{"compound": "H₂S adsorbed on the clean Ru(101̄0) surface", "system": "coverage 1.09 per nm², intact", "method": "RPBE", "remark": "at best metastable, as a reacted form is lower in r2SCAN+rVV10", "shortest bond from adsorbate S to surface Ru [Å]": 2.35}
{"compound": "S adatom on clean RuAl(110)", "system": "coverage 1.00 per nm²", "method": "rev-vdW-DF2", "shortest bond from adsorbate S to surface Ru [Å]": 2.29}